[r2SCAN-L] CoPd₂CuO [P4/mmm]: N(E) within ~0.4 eV of EF = 0.662 states/eV per atom, spin polarization near the Fermi level = -53.18 %, maximum site-projected spin moment = 1.462 μ_B
[GGA-PBEsol] HfRh₄NiZn₂ [P4/mmm], point defect Zn_Rh⁰, supercell size: 32 atoms: N(E) within ~0.4 eV of EF = 0.738 states/eV per atom, spin polarization near the Fermi level = -25.58 %, total spin moment per cell = 5.125 μ_B, maximum site-projected spin moment = 0.730 μ_B
[r2SCAN+rVV10] Ti₃VC₂P₂ [P3m1], point defect W_V, 1 out of 4: N(E) within ~0.4 eV of EF = 0.372 states/eV per atom
[HSE] Ca₂Ni₄InSb₃ [C222]: N(E) within ~0.4 eV of EF = 0.387 states/eV per atom
[r²SCAN] MoCoP [Pnma]: N(E) within ~0.4 eV of EF = 0.616 states/eV per atom
[LDA] Ni₆CuAl₅ [Immm]: N(E) within ~0.4 eV of EF = 0.503 states/eV per atom
[vdW-DF3-opt2] BaPtSnGe₂ [I4mm]: N(E) within ~0.4 eV of EF = 0.371 states/eV per atom
[r2SCAN+rVV10] U₂Co₂Al [P4/mbm], point defect Fe_Co, 1 out of 12: N(E) within ~0.4 eV of EF = 1.724 states/eV per atom
[mBEEF] Sc₁₀Sb₃Te₃ [P-62m], point defect Lu_Sc (next to 3 Sb, 2 Sc and 3 Te), 1 out of 20: N(E) within ~0.4 eV of EF = 0.747 states/eV per atom
[GGA-PBEsol] Ba₆Pt₂PdAu [R3], point defect Cu_Pt (site 1 of 2), 1 out of 6: N(E) within ~0.4 eV of EF = 0.602 states/eV per atom
[LDA] Ag₂CuAlSn [Fmm2]: N(E) within ~0.4 eV of EF = 0.382 states/eV per atom
[r2SCAN+SOC] La4NP2Bi [Cmcm], neutral La vacancy (next to 2 N), 32-atom cell: N(E) within ~0.4 eV of EF = 0.195 states/eV per atom